cuprite (copper(I) oxide), (111) surface plane, 9.8 Å slab | vdW-DF2 | surface energy 0.85 J/m²
rhombohedral Ga2NAs [No. 160], carbon-for-nitrogen substitution, 1 out of 7 | PET-MAD-S 1.6 (machine-learned potential) | substitution energy 1.15 eV
trigonal TiMoS2Se2 [No. 156], neutral sulfur antisite on the selenium site (next to 3 Ti), pure-element reservoirs, 24-atom supercell | rev-vdW-DF2 (remark: doubtful: it includes the strain energy of another functional's geometry) | formation energy -0.49 eV
RuRhAl2, (110) surface slab, roughly 10 angstroms thick | vdW-DF-cx | work function 4.69 eV
hexagonal TaWN2(11-20) slab [No. 187], 4.3 Å slab | r2SCAN meta-GGA | mean distance to the nearest neighbour 2.101 Å | distance between the film's outermost nuclei 2.773 Å | shortest distance between two atoms 2.070 Å
hexagonal HfNi3 [No. 194], zirconium-for-hafnium substitution, 1 out of 6 | r2SCAN meta-GGA | density of states within about 0.4 eV of the Fermi level 0.363 states/eV per atom
cubic CsKS(110) slab [No. 216], 5.5 Å slab | DFT (PBEsol) | theoretical band gap 1.82 eV
monoclinic HfZrSi2 [No. 14] | r2SCAN+SOC | density of states within about 0.4 eV of the Fermi level 0.257 states/eV per atom
MgZn4S5, (11-20) film, about 8 Å thick (on the ordered crystal's own axes), with O for the outermost S | DFT (PBE) | ionization energy 5.50 eV
GaAl4P5 [Cm] | HSE06@PBE | theoretical band gap 2.25 eV
monoclinic Zn3S2Se [No. 8], neutral zinc vacancy (site 1 of 6), pure-element reservoirs, 36-atom supercell | DFT-LDA (remark: doubtful: it includes the strain energy of another functional's geometry) | formation energy 4.00 eV
trigonal In2GaSb3 [No. 156], neutral gallium antisite on the indium site (site 1 of 2), pure-element reservoirs, 24-atom supercell | DFT (PBE) | formation energy -0.05 eV